Simulation summary

compound  symmetry  system  theory  remark  E_surf [J/m^2]  measured
karrooite (MgTi2O5)  Cmcm  (001) surface, 5.1 Å film  LDA  doubtful: it includes the strain energy of another functional's geometry  1.68  -
CsKH2F4  I422  (100) surface, 11.9 Å film  PBEsol  doubtful: the cells may differ in a second way, such as a distortion that only some of them made, so their differences needn't come from the stated change  0.10  -
In2PSb  P3m1  (11-20) surface, 8.9 Å film  PET-OMat-S+D3(BJ) (machine-learned potential)  -  0.49  -
CoNiSi4(101) surface  P4/mmm  12.3 Å film  PBE  doubtful: it includes the strain energy of another functional's geometry  1.31  -
GaAl3N4  Pmn21  (100) surface, 4.7 Å film  PBEsol  -  2.37  -
ordered Cd0.5Zn0.5S(11-20) surface  P3m1  9.8 Å film  Stillinger-Weber (force field)  -  1.00  -
FeS4Ti2(001) surface  C2/m  5.0 Å film  r²SCAN+rVV10  doubtful: it includes the strain energy of another functional's geometry  1.89  -
GeSiTa(0001) surface  P3_212  13.4 Å film  r2SCAN  doubtful: it includes the strain energy of another functional's geometry  2.17  -
NiZr2(101) surface  I4/mcm  6.0 Å film  PBEsol  -  1.97  -
zinc-blende InP  F-43m  (110) surface, 4.2 Å film  PBEsol+D3  doubtful: it includes the strain energy of another functional's geometry  0.69  surface energy = 0.86 J/m² ((110) face, fracture surface energy)
ordered Sc0.75Al0.25N(11-20) surface  R-3m  4.7 Å film  SCAN  doubtful: it includes the strain energy of another functional's geometry  3.20  -
Cu2InGaO4  P-3m1  (10-10) surface, 13.6 Å film  revPBE+D3(BJ)  doubtful: it includes the strain energy of another functional's geometry  1.05  -
C2NbTi(11-20) surface  R-3m  4.6 Å film  PBEsol  -  3.81  -
KI  Pm-3m  (110) surface, 12.3 Å film  PET-MAD-S 1.6 (machine-learned potential)  -  0.16  KI (Fm-3m): surface energy = 0.139 J/m² ((001) face, extrapolated to 0 K, cleavage or contact angle)
GaAl3As3Sb  Cm  (010) surface, 8.1 Å film  PET-OMAD-S (machine-learned potential)  -  0.68  -
O4TiW(010) surface  Cmmm  3.4 Å film  r2SCAN  -  1.21  -